Simulation summary

When B4N3P [Imm2] is calculated with PBE+D3(BJ), the cell parameter a is 2.671 angstrom, the cell parameter along the b axis is 13.36 angstrom, the c is 4.725 angstrom, the crystallographic density Dx is 2.289 g/cm^3 and the mean NN distance is 1.513 angstrom.
We ran DFT-PBEsol on ditantalum pentoxide [No. 65] (uniaxial [010] strain of +1.5%) and found that its cell parameter a is 3.813 angstrom, its cell parameter along the b axis is 13.21 angstrom, its c is 3.865 angstrom, its crystallographic density Dx is 7.536 g/cm^3, its mean NN distance is 1.940 angstrom and its shortest Ta–neighbor distance in the first coordination shell is 1.915 angstrom. Measurements on unstrained Ta2O5 (orthorhombic) find a density of 8.02 g/cm³ (theoretical density).
We ran DFT-PBEsol on BaW6O18 (barium tungsten oxide) [No. 183] and found that its cell parameter a is 7.416 angstrom, its c is 7.622 angstrom, its crystallographic density Dx is 6.991 g/cm^3 and its mean NN distance is 1.943 angstrom.
We ran DFT-PBEsol on Au2AgSn [C2/m] (at 0.5 GPa) and found that its cell parameter a is 5.087 angstrom, its cell parameter along the b axis is 5.087 angstrom, its c is 5.748 angstrom, its crystallographic density Dx is 13.85 g/cm^3, its mean NN distance is 2.827 angstrom and its mean distance d_avg of the 8 nearest atoms from the Ag site is 2.892 angstrom.